At the optB88-vdW//rev-vdW-DF2 level, the loss of one H atom from adsorbed CHCHCHCHCHC to the Ni(111) surface, leaving CHCHCCHCHC* and H* (remark: not checked against measurements) shows a reaction energy for separately adsorbed reactants and products of 0.10 eV.

At the RPBE//r2SCAN+rVV10 level, the reaction C6H6 → C6H5* + H* (by C-H scission, with the H going to the surface's N) on bare TiN(100) (1.16 nm² cell) (remark: not checked against measurements; its electronic state is in doubt) shows a ΔE, separated reactants → adsorbed products of 1.51 eV.

According to rev-vdW-DF2, the reaction WOCl4* + Si* → WOCl3* + SiCl* on W(110) (remark: this method puts whole depositions too far uphill) has a reaction energy for separately adsorbed reactants and products of -0.52 eV.

According to HSE06-D3(BJ)//r2SCAN+rVV10, the reaction [C6H5N]H* + MoCl5 → [C6H5N]MoCl4* + HCl at a full inhibitor layer of aniline (bound by aniline + OH* → C6H6N* + H2O; 3.6 per nm²) on w-CoO(0001) with a bridging OH density of 5.7 × 10¹⁴ cm⁻² (Co native oxide model) (1.40 nm² cell) (remark: not checked against measurements; the separated products may be too high) has an E(separated products) − E(separated reactants) of -0.13 eV.

At the rev-vdW-DF2//r2SCAN+rVV10 level, the reaction Ru(tmm)(CO)3 → Ru(tmm)(CO)2* + CO (Ru(tmm)(CO)3 = tricarbonyl(trimethylenemethane)ruthenium) at a full inhibitor layer of (tert-butyl)(dimethylamino)dimethylsilane (bound by SiMe2(tBu)(NMe2) + H* → SiC6H15* + C2H7N; 2.1 per nm²) on amorphous SiO$_{2}$ with 4.1×10¹⁴ OH/cm² (1.45 nm² cell) (remark: not checked against measurements; one patch of a glass that a learned potential made; the slab has a lower form) shows a ΔE, separated reactants → adsorbed products of 1.76 eV and an E(separated products) − E(separated reactants) of 1.54 eV.

At the rev-vdW-DF2 level, the reaction CO* → C* + O* on Ru/Si-terminated CsCl-type RuSi(110) (remark: not checked against measurements) shows a reaction energy for separately adsorbed reactants and products of 0.97 eV.

According to optB88-vdW//rev-vdW-DF2, the loss of one H atom from adsorbed CH$_{2}$OH to the Ir(211) surface, leaving CHOH* and H* (remark: not checked against measurements) has a reaction energy for separately adsorbed reactants and products of -0.48 eV.

At the RPBE//rev-vdW-DF2 level, the bond-breaking step that turns adsorbed Al(CH$_{3}$)Br into adsorbed Al(CH$_{3}$) plus bromine adatom on Al/Sc-terminated Al$_{3}$Sc(111) (remark: this method puts whole depositions too far uphill) shows a reaction energy for separately adsorbed reactants and products of -0.01 eV.